Computed values

We ran r2SCAN meta-GGA on Al₇Ag₄(6 0 1̄) (space group C2/m, #12) and found that its surface energy is 0.91 J/m2.
We ran r2SCAN meta-GGA on GdNa₃I₂Br₄(0 1 1) (space group P2₁/c, #14) and found that its surface energy is 0.16 J/m2.
We ran r²SCAN+rVV10 on As₂SeS₂(112̄6) (space group R3̄m, #166) (remark: perhaps lowered by a distortion) and found that its surface energy is 0.18 J/m2.
When Ga₉Ru₃La₂(3 1 0) (space group Cmcm, #63) is calculated with r2SCAN meta-GGA, the surface energy is 1.25 J/m2.
We ran r²SCAN+rVV10 on In₂Mg₂Te₅(1 1 1̄) (space group C2, #5) (remark: may be polar) and found that its surface energy is 0.51 J/m2.
When ordered Ga₀.₂₅Al₀.₇₅N(0 1 0) (space group Pm, #6) is calculated with r²SCAN+rVV10, the surface energy is 2.58 J/m2.
We ran r²SCAN+rVV10 on CuSr(2 2 1) (space group Pm3̄m, #221) and found that its surface energy is 0.61 J/m2.
We ran r²SCAN+rVV10 on CuK₂Cl₅(0 0 1) (space group Pnma, #62) and found that its surface energy is 0.31 J/m2.
When the (2-10) surface of Be8PbSn7As12P4 (space group P1) is calculated with r2SCAN meta-GGA, the surface energy is 0.86 J/m2.
When Ga₂₄Si₅CO₄₈(1 0 1̄) (space group P2/m, #10) is calculated with r2SCAN meta-GGA, the surface energy is 1.12 J/m2.
We ran r2SCAN meta-GGA on WSr₂O₅(1 0 2) (space group Pnma, #62) and found that its surface energy is 0.79 J/m2.
When the (112) surface of Ba2BiInS5 (space group Cmc21) is calculated with r²SCAN+rVV10, the surface energy is 0.70 J/m2.
When CrB-type MoB(1 3 0) is calculated with r²SCAN+rVV10, the surface energy is 3.14 J/m2.
We ran r2SCAN meta-GGA on the (10-14) surface of Hf2Nb2C3 (space group R-3m) and found that its surface energy is 2.55 J/m2.
We ran r²SCAN+rVV10 on Al₁₆Pd₇Hf₆(3 3 1) (space group Fm3̄m, #225) and found that its surface energy is 2.05 J/m2.
We ran r2SCAN meta-GGA on Sc₂GeO₂(1 0 2) (space group I4/mmm, #139) (remark: perhaps lowered by a distortion) and found that its surface energy is 0.60 J/m2.